bare Mo(110), surface Mo atom (bonded to 10 Mo, and to N and Si of the adsorbate; 0.1 Å above the adsorbate-free surface's top heavy atom) beside reacted SiMe2(NMe2)2 (split into C5H15N2Si (on Mo) and CH3 (on Mo)), coverage 0.89 per nm² by RPBE ΔSCF on r2SCAN+rVV10 geometries (remark: its lab check passed, but had no case like this; other products may be lower) -> Mo 3d5/2 core-electron binding energy (CEBE) from EF on a scale anchored to one measured line 227.81 eV, XPS chemical shift of Mo 3d5/2 from the substrate component -0.09 eV
α-cristobalite SiO2(101) with 4.9 single silanols per nm², Mo atom (in C8H19MoN2O; bonded to 2 N and O, and to O of the surface) of the adsorbed product of the step O-Mo(NtBu)2(NMe2)* + H2O → O-Mo(NtBu)2(OH)* + HNMe2 (earlier: Mo(NtBu)2(NMe2)2 binds at O-H and loses NMe2 as HNMe2), coverage 0.61 per nm² by r2SCAN ΔSCF on r2SCAN+rVV10 geometries (remark: its lab check passed, but had no case like this; its calibration, in a metal, may not carry over; the product may have lower forms; less sure for a transition metal in a compound) -> molybdenum 3d5/2 ionisation energy referred to the adsorbate-free surface's vacuum level after calibration against a single measured line 236.79 eV
fluorinated monoclinic HfO2(-111) with a surface F density of 18.3 × 10¹⁴ cm⁻², Mo atom (bonded to 6 C) of intact adsorbed Mo(CO)6, at a coverage of 0.76/nm² by PBEsol ΔSCF on r2SCAN+rVV10 geometries (remark: its lab check passed, but had no case like this; the surface is metastable, as it has a lower form; its calibration, in a metal, may not carry over; a bond of the surface opens; less sure for a transition metal in a compound) -> molybdenum 3d5/2 ionisation energy referred to the adsorbate-free surface's vacuum level after calibration against a single measured line 234.63 eV
unfunctionalized (10-10) face of ZnO in the wurtzite structure, Mo atom (in ClMoO2; bonded to 2 O and Cl, and to 2 O of the surface) of the adsorbed product of the step MoO2Cl2 → MoO2Cl* + Cl*, at a coverage of 0.75/nm² by PBEsol ΔSCF on r2SCAN+rVV10 geometries (remark: its lab check passed, but had no case like this; its calibration, in a metal, may not carry over; the product may have lower forms; less sure, as electrons probably drifted into a level that the hole pulls down; functionals disagree widely; less sure for a transition metal in a compound) -> molybdenum 3d5/2 ionisation energy referred to the adsorbate-free surface's vacuum level after calibration against a single measured line 237.05 eV
H–Si(110) (one Si–H bond per top-layer atom), Mo atom (in ClMoO2; bonded to 2 O and Cl, and to Si of the surface) of the adsorbed product of the step Si-H* + MoO2Cl2 → Si-MoO2Cl* + HCl, at a coverage of 0.80/nm² by r2SCAN ΔSCF on r2SCAN+rVV10 geometries (remark: its lab check passed, but had no case like this; its calibration, in a metal, may not carry over; the product may have lower forms; less sure, as electrons probably drifted into a level that the hole pulls down; less sure for a transition metal in a compound) -> molybdenum 3d5/2 ionisation energy referred to the adsorbate-free surface's vacuum level after calibration against a single measured line 235.43 eV
0.25 ML O(hcp)/Ru(0001)-(2×2), Mo atom (bonded to 5 Cl, and to O of the surface) of intact adsorbed MoCl5, at a coverage of 0.99/nm² by RPBE ΔSCF on r2SCAN+rVV10 geometries (remark: its lab check passed, but had no case like this; its calibration, in a metal, may not carry over; at best metastable, as a reacted form is lower; about the mean of a spin-split line; less sure for a transition metal in a compound) -> Mo 3d5/2 core-electron binding energy (CEBE) from EF on a scale anchored to one measured line 228.63 eV